| Crystal | Space group | Case | Functional | Result |
|---|---|---|---|---|
| Hf$_3$Zr$_2$N$_4$ | C2/m, no. 12 | - | DFT-PBEsol | volume 12.8 Å³/atom |
| Nb7Ru6B8 | P6/m | (32-50) surface | DFT (r2SCAN) | work function Φ 4.31 eV |
| Ge$_3$TeS$_2$ | P3m1, no. 156 | - | DFT (r2SCAN) | splitting between the spin-up and spin-down conduction band minima 0.00 eV; vertical energy gap from the conduction band edge to the next band up 0.50 eV; smallest energy separation to the next band among states near the valence band maximum 0.70 eV; effective hole mass m$_h$* along the direction of smallest mass 0.26 m0; largest principal effective mass of holes 0.46 m0; depth of the highest opposite-spin valence state below the valence band maximum 0.00 eV |
| Rh$_2$Pt$_5$ | C2/m, no. 12 | (3 1 $\bar{1}$) facet | DFT (r2SCAN) | surface energy per unit area 1.80 J/m^2 |
| Rb$_2$LiAlH$_6$ | P$\bar{3}$m1, no. 164 | - | DD-r²SCANH with spin-orbit coupling | theoretical bandgap energy 5.13 eV |
| BaPr$_2$PdO$_5$ | P4/mbm, no. 127 | - | DFT (r2SCAN) | bulk modulus 131 GPa |
| MnGeBr$_4$ | C2/m, no. 12 | - | r²SCAN+U+rVV10 | bulk modulus 21 GPa |
| Pd$_{15}$MoSe$_{32}$ | P$\bar{1}$, no. 2 | - | DFT (r2SCAN) | volume 20.9 Å³/atom |
| Mg$_2$Pd$_5$Bi | Pbam, no. 55 | - | DFT (r2SCAN) | volume 16.5 Å³/atom |
| Sc3AsTe2 | C2/m | - | the RPA on formation and cohesion (on r²SCAN's orbitals) | RPA cohesive energy 4.55 eV/atom |
| NdAgSn | P6$_3$mc, no. 186 | - | r²SCAN+rVV10 | heat of formation -0.71 eV/atom |
| BiZn$_{24}$V$_{15}$O$_{64}$ | Cm, no. 8 | - | DFT (r2SCAN) | mass density 5.09 g/cc; decomposition energy (negative if stable) 15 meV atom⁻¹; E$_{coh}$ 4.87 eV/atom |